{"compound": "WTiSi2O8", "space_group": "Imm2, orthorhombic", "method": "GGA-PBEsol", "remark": "doubtful", "cell volume per atom [Å3/atom]": 9.3}